DFT results

| formula | system | theory | remark | ¹⁷O quadrupolar coupling constant C_Q [MHz] |
|---|---|---|---|---|
| a-Ga-Zn-O (cation ratio Ga:Zn = 1:1) | O atom (bonded to 2 Ga and 2 Zn; 3.06 Å from the defect) at an O vacancy holding two H (charge 0; as two H on metals; the missing O was bonded to 2 Ga and 1 Zn; nearest metals Ga at 1.8 Å, Zn at 2.0 Å, Zn at 3.0 Å, Zn at 3.1 Å and Ga at 3.2 Å) | LAK on r2SCAN geometries | such values missed their lab check; a learned potential made the glass; includes a lasting rearrangement of the glass | 2.54 |